Simulation summary

DFT-PBEsol run on LaAu2Zn3 (P6/mmm) finished: calculated band gap = 0.0 eV
SCAN+rVV10 run on ZrSiC2 (R3m) finished: calculated band gap = 1.3 eV
HISS+SOC run on Cd2Zr3O8 (C2/m), -2.4% uniaxial strain along [001], other dimensions held finished: calculated band gap = 5.9 eV
DSH run on KNa2CuO2 (I4/mmm) finished: calculated band gap = 5.3 eV
DD-r2SCANH run on BaBeSbH (P3m1) finished: calculated band gap = 2.0 eV
DFT-HSE06 run on Sr2TiPtO6 (I4/m) finished: calculated band gap = 2.6 eV
Hartree-Fock run on KLi2As (Pmmn) finished: calculated band gap = 6.0 eV
DFT-HSE06 run on Hg8S3SeTe4 (P3m1), on the lattice of Cd8S3SeTe4 finished: calculated band gap = 0.0 eV